At the DFT (PBEsol) level, La₂Fe₂MnRhSi₄ (C222, No. 21) shows a mean interatomic distance between manganese and its 4 nearest neighbouring atoms of 2.263 Å.